Computed values

orthorhombic dibismuth triselenide (Pnma), (201) slab, top layer Se, then Bi, from the bulk band edges
functional: r2SCAN+rVV10
ionisation energy: 5.5 eV

YScN2 (P4/mmm), (001) surface, ending in ScN over YN, from the bulk band edges
functional: HSE
ionisation energy: 4.7 eV

AgCuCdSiS4 (I-4), (103) slab, top layer Ag, then S, from the bulk band edges
functional: r²SCAN
ionisation energy: 5.4 eV

CaFe3O5 (Cmcm), (001) slab, top layer CaO, then O, from the bulk band edges
functional: HSE
ionisation energy: 3.5 eV

C10H10N8Ni (P-1), (110) slab, top layer H, then half a plane of C6H4N6, C, HN, C, H, Ni, H, N, CHN, H, CH, C3HN2, C3HN2, CH, H, CHN, N, H, Ni, H, C, HN, C, H, C6H4N6, H, C and N, from the bulk band edges
functional: r2SCAN+rVV10
ionisation energy: 5.6 eV

anti-Ruddlesden–Popper Ca4Bi2O, (107) slab, top layer half a plane of CaBi2, then Ca, from the bulk band edges
functional: r2SCAN+rVV10
ionisation energy: 3.6 eV

alpha-selenious anhydride, (100) slab, top layer O, then SeO2, from the bulk band edges
functional: r2SCAN+rVV10
ionisation energy: 8.5 eV

Cu2B2SeS3 (C2), (11-1) surface, ending in Se over CuB, from the bulk band edges
functional: HSE
ionisation energy: 5.7 eV